Computed values

formula  space group  case  method  remark  result
tetragonal Na₂ZnSiSe₄ (1 0 0)  I4̄, #82  -  r2SCAN  on (100), next to Se and Zn  r2SCAN activation energy for dissociation of adsorbed H₂ 1.23 eV; H₂ dissociation barrier starting from the gas-phase molecule at the r2SCAN level 1.141 eV; r2SCAN energy of H₂ fragments coadsorbed on neighboring sites 1.09 eV; H₂ dissociation TS energy (r2SCAN) 1.14 eV
tetragonal Er₄Sb₃Se (1 0 0)  I4/mmm, #139  -  r2SCAN  on (100), next to Er and Sb  r2SCAN activation energy for dissociation of adsorbed H₂ 1.52 eV; H₂ dissociation barrier starting from the gas-phase molecule at the r2SCAN level 1.307 eV; H₂ dissociation TS energy (r2SCAN) 1.31 eV
tetragonal dysprosium diselenide (DySe₂)  P4/nmm, #129  (0 0 1)-oriented surface  r2SCAN  on (001), next to Dy and Se  r2SCAN activation energy for dissociation of adsorbed H₂ 2.03 eV; H₂ dissociation barrier starting from the gas-phase molecule at the r2SCAN level 1.93 eV; r2SCAN energy of H₂ fragments coadsorbed on neighboring sites 1.85 eV; H₂ dissociation TS energy (r2SCAN) 1.93 eV
orthorhombic Sc₄ZrN₅ (0 1 0)  Immm, #71  -  r2SCAN  on (010), next to N and Sc  r2SCAN activation energy for dissociation of adsorbed H₂ 0.58 eV; H₂ dissociation barrier starting from the gas-phase molecule at the r2SCAN level 0.488 eV; r2SCAN energy of H₂ fragments coadsorbed on neighboring sites 0.32 eV; H₂ dissociation TS energy (r2SCAN) 0.49 eV